When Ir(hfac)(CO)₂ + SiH₂Cl₂ → Ir(SiH₂Cl)(hfac)Cl(CO)₂ (gas phase, oxidative addition) (hfac: hexafluoroacetylacetonate) is calculated with PW6B95-D3(BJ)//ωB97X-D3(BJ) (remark: the same calculation in ωB97M-V missed its lab check on activation energies), the activation enthalpy at 298 K (from separated reactants, singlet path) is 86.0 kJ/mol.
We ran PW6B95-D3(BJ)//ωB97X-D3(BJ) on the gas-phase protolysis Ni(CH2CHCH2)Cp + CH3CH2OH → Ni(CH3CH2O)Cp + CH3CHCH2 (remark: the same calculation in ωB97M-V missed its lab check on activation energies; spin-contaminated) and found that its activation enthalpy at 298 K (from separated reactants, singlet path) is 69.8 kJ/mol.
We ran r²SCAN-D4//ωB97X-D3(BJ) on the gas-phase protolysis TaH3Cp2 + CH3C(O)OH → TaH3(CH3C(O)O)Cp + CpH (remark: the same calculation in ωB97M-V missed its lab check on activation energies; part of the path wasn't followed, so the barrier may be higher) and found that its activation enthalpy at 298 K (from separated reactants, singlet path) is 119.7 kJ/mol.
When the gas-phase ligand exchange WOF4 + Ga(CH3)3 → WO(CH3)F3 + Ga(CH3)2F is calculated with PBE0-D3(BJ)//ωB97X-D3(BJ) (remark: not checked against measurements; a lower saddle may exist), the activation enthalpy at 298 K (from separated reactants, singlet path) is 16.4 kJ/mol.
When the gas-phase ligand exchange SiF4 + SiCl(CH3)3 → SiClF3 + SiF(CH3)3 is calculated with PW6B95-D3(BJ)//ωB97X-D3(BJ) (remark: not checked against measurements), the activation enthalpy at 298 K (from separated reactants, singlet path) is 145.7 kJ/mol.
When the gas-phase abstraction Rh(acac)(cod) + CH3 → Rh(CH3C(O)CHC(CH2)O)(cod) + CH4 (acac: acetylacetonate, cod: 1,5-cyclooctadiene) is calculated with ωB97M-V//ωB97X-D3(BJ) (remark: this method missed its lab check on activation energies), the activation enthalpy at 298 K (from separated reactants, doublet path) is 40.6 kJ/mol.
We ran PBE0-D3(BJ)//ωB97X-D3(BJ) on gas-phase ligand exchange between SiH₂Br₂ and BH₃ to form SiH₃Br and BH₂Br (remark: not checked against measurements) and found that its activation enthalpy at 298 K (from separated reactants, singlet path) is 17.8 kJ/mol.
When the gas-phase protolysis NbH3Cp2 + CH3OH → NbH2(CH3O)Cp2 + H2 is calculated with r²SCAN-D4//ωB97X-D3(BJ) (remark: the same calculation in ωB97M-V missed its lab check on activation energies), the activation enthalpy at 298 K (from separated reactants, singlet path) is 125.5 kJ/mol.